Computed values

Q: What does transition-state theory on rev-vdW-DF2//r2SCAN+rVV10 give for the reaction O-B(OEt)2* + H2O → O-B(OH)(OEt)* + EtOH (co-reactant's ligand exchange; following O-H* + B(OEt)3 → O-B(OEt)2* + EtOH; the grafted B is bonded to one O of the surface) on α-cristobalite SiO2(101) at a hydroxyl coverage of 4.9 nm⁻² (one OH per silanol Si) (simulation box cross-sectional area: 1.63 nm2) (remark: r2SCAN+rVV10 missed its lab check on barriers; the products lie above the transition state)?
A: The log10 of the reaction rate per free site (s⁻¹) from the gas phase at 1 Torr and 100 °C is 1.3, the log10 of the reaction rate per free site (s⁻¹) from the gas phase at 1 Torr and 200 °C is 1.1, the log10 of the reaction rate per free site (s⁻¹) from the gas phase at 1 Torr and 300 °C is 1.0, the log10 of the reaction rate per free site (s⁻¹) from the gas phase at 1 Torr and 400 °C is 1.0, the log10 of the rate constant (s⁻¹) for reaction from the adsorbed state at 100 °C is 4.3 and the log10 of the rate constant (s⁻¹) for reaction from the adsorbed state at 200 °C is 5.9.

Task: estimate the transition-state theory on HSE06-D3(BJ)//r2SCAN+rVV10 result for the reaction SnH4(g) + H* → SnH3* + H2(g) (exchange with a surface group; the molecule's Sn atom gives one of its own H atoms to the leaving group, and takes the surface's) at a surface Si atom on H-covered Si(111) (1.15 nm² cell) (remark: not checked against measurements).
Answer: log10 of the reaction rate per free site (s⁻¹) from the gas phase at 1 Torr and 400 °C -9.0, log10 of the reaction rate per free site (s⁻¹) from the gas phase at 1 Torr and 600 °C -5.7, log10 of the reaction rate per free site (s⁻¹) from the gas phase at 1 Torr and 800 °C -3.6, log10 of the reaction rate per free site (s⁻¹) from the gas phase at 1 Torr and 1000 °C -2.1, log10 of the rate constant (s⁻¹) for reaction from the adsorbed state at 400 °C -2.0 and log10 of the rate constant (s⁻¹) for reaction from the adsorbed state at 600 °C 1.5

Task: estimate the transition-state theory on rev-vdW-DF2//r2SCAN+rVV10 result for the etch step (*Ge)2GeBr2 + HBr(g) → (*Ge)GeBr3 + *GeH (HBr breaking the Ge-Ge back bond; once the site has reacted with 1 HBr) on H/Ge(111) at a coverage of one H on every top-layer Ge atom (simulation box with 1.25 nm² in-plane area) (remark: r2SCAN+rVV10 missed its lab check on barriers).
Answer: log10 of the reaction rate per free site in s⁻¹ from the gas phase at 1 Torr and 25 °C -17.2, log10 of the reaction rate per free site in s⁻¹ from the gas phase at 1 Torr and 250 °C -8.4, log10 of the reaction rate per free site in s⁻¹ from the gas phase at 1 Torr and 600 °C -3.5, log10 of the rate constant in s⁻¹ for reaction from the adsorbed state at 25 °C -11.7, log10 of the rate constant in s⁻¹ for reaction from the adsorbed state at 250 °C -1.2 and log10 of the rate constant in s⁻¹ for reaction from the adsorbed state at 600 °C 4.5